r2SCAN+rVV10 run on Si at the Cu(111)/bilayer graphene coincidence interface, most stable site, one solute atom per 0.66 nm², matched at 12:13 surface cells, rotated by 16.1°, graphene strained by -1.5% and -1.5% (remark: an idealized interface, with no sites tried inside the graphene) finished: closest Si-Cu separation at the solute atom = 2.49 Å, closest Si-C separation at the solute atom = 3.36 Å, Bader charge of the Si solute = 0.03 e, Hirshfeld magnetic moment of the silicon solute = 0.00 μB, Voronoi cell volume of the Si solute = 14.1 Å3